Computed values

GGA-PBEsol gives ordered Sn$_{0.5}$Si$_{0.5}$O$_2$ [P2] (3 GPa) a reciprocal of the direction-averaged inverse hole effective mass of 2.241 mₑ.
GGA-PBEsol gives YScGaN$_3$ [Cm] a reciprocal of the direction-averaged inverse hole effective mass of 0.389 mₑ.
r²SCAN predicts that GaAl2N3 [C222] (at 5 GPa) has a reciprocal of the direction-averaged inverse hole effective mass of 0.648 mₑ.
r²SCAN gives Cd$_3$HgZn$_2$S$_6$ [Cm] a reciprocal of the direction-averaged inverse hole effective mass of 0.400 mₑ.